interstitial O near SiO₂ on Si-strained Si₀.₅Ge₀.₅(001), 0.8-Å depth in Si₀.₅Ge₀.₅ relative to interface 2, 2 Si first neighbours at q = 0 versus 2 at q = -2 / HSE (remark: one site in one model; one charge is only metastable; the defect moves or rebonds away from this site; not converged with the cell's size; its depth differs with its charge; this method missed its lab check) / ε(0/-1) − E_VBM, Si₀.₅Ge₀.₅: 3.07 eV / trap depth below the Si₀.₅Ge₀.₅ conduction band edge, 0/-1 transition: -2.33 eV / ε(0/-1) − E_VBM, a-SiO₂: 7.68 eV / separation between the amorphous SiO₂ conduction-band edge and the 0/-1 trap level, EC − Et: -0.21 eV / ε(0/-2) − E_VBM, Si₀.₅Ge₀.₅: 1.89 eV / trap depth below the Si₀.₅Ge₀.₅ conduction band edge, 0/-2 transition: -1.15 eV
N on Ge's site near the interface of pseudomorphic Si0.5Ge0.5 on Si(001), 3.1 Å from interface 1 on the Si₀.₅Ge₀.₅ side / HSE (remark: one site in one model; this method missed its lab check) / ε(+1/0) − E_VBM, Si₀.₅Ge₀.₅: 0.01 eV / ε(0/-1) − E_VBM, Si₀.₅Ge₀.₅: 0.32 eV